| Crystal | Symmetry | System | Functional | Remark | Result |
|---|---|---|---|---|---|
| amorphous InGaZnO4 with a surface OH density of 6.9 nm⁻² | - | band of the bend of OH bonded to Ga and In (the highest in wavenumber of 4 such; one mode per cell) at the reacting site before the step O-H* + O-WF5* → (O)2WF4* + HF (earlier: WF6 binds at O-H and loses F as HF), A_cell = 1.2 nm² | r2SCAN+rVV10 | such values missed their lab check in r2SCAN+rVV10; one small patch, and a learned potential made the glass | ω_harm 1114 cm-1; harmonic wavenumber with deuterium substituted for hydrogen 816 cm-1 |
| amorphous Al2O3 with 7.2 OH per nm² | - | band of the O-H stretch of hydrogen-bonded OH bonded to three Al (one mode per cell) at the reacting site before the step O-H* + HfCl4 → O-HfCl3* + HCl, 1.1 nm² cell | rev-vdW-DF2 | such values missed their lab check in r2SCAN+rVV10; one small patch, and a learned potential made the glass; other bonds also changed, which the equation doesn't show | ω_harm 2046 cm-1 |
| amorphous SiO2 with 4.1 OH per nm² | - | band of the skeletal bend at N bonded to two C and Hf (mixed with the skeletal bend at Hf bonded to two N and two O; one mode per cell) at the reacting site before the step (O)2Hf(NEtMe)2* + H2O → (O)2Hf(NEtMe)(OH)* + HNEtMe (earlier: Hf(NEtMe)4 binds at O-H and loses NEtMe as HNEtMe, then the grafted group loses NEtMe as HNEtMe to another O-H), 1.5 nm² cell | GGA-PBEsol | such values missed their lab check in r2SCAN+rVV10; one small patch, and a learned potential made the glass | ω_harm 399 cm-1 |
| 3C-SiC | - | Si self-interstitial, 3C polytype, charge 0, C2v symmetry, local vibrational mode: the highest of 4, mainly a stretch of C-Si | PBEsol at r2SCAN's lattice | may lie within the host's longitudinal optical band | harmonic vibrational wavenumber 999 cm-1 |
| β-Si3N4(0001) functionalized with OH at 6.0/nm² and NH at 6.0/nm² | - | band of the symmetric Hf-N stretch of N bonded to two C and Hf (mixed with the rock of CH3 bonded to N; symmetric N-C stretch of CH3 bonded to N; one mode per cell) at the reacting site after the step O-H* + Hf(NMe2)4 → O-Hf(NMe2)3* + HNMe2, A_cell = 1.5 nm² | r2SCAN+rVV10 | such values missed their lab check in r2SCAN+rVV10; the product may have lower forms; less sure, as it couples to atoms that were held | ω_harm 537 cm-1; harmonic wavenumber with deuterium substituted for hydrogen 476 cm-1 |
| zinc-blende InP | F-43m | P on In's site next to Se on P's site, charge +1, C3v symmetry, local vibrational mode: the highest of 5, 2-fold degenerate | PBEsol at r2SCAN's lattice | - | harmonic vibrational frequency (64-site supercell, single k-point) 375 cm-1 |
| Si(110) covered with hydrogen except at the reacting site | - | band of the Si-H stretch of SiH bonded to two Cl and Ge (one mode per cell) at the reacting site after the step SiHCl3(g) → SiHCl2* + Cl* (at two bonded surface atoms (bare Ge and bare Ge)), A_cell = 1.3 nm² | GGA-PBEsol | the product may have lower forms | ω_harm 2166 cm-1 |
| aminated m-HfO2(001) (bridging NH2: 3.8 nm⁻², bridging OH: 3.8 nm⁻²) | - | band of the N-H stretch of weakly hydrogen-bonded NH bonded to two Hf and Si (one mode per cell) at the reacting site after the step N-H* + SiMe3(NMe2) → N-SiMe3* + HNMe2, A_cell = 1.1 nm² | GGA-PBEsol | such values missed their lab check in r2SCAN+rVV10; the product may have lower forms | ω_harm 3280 cm-1 |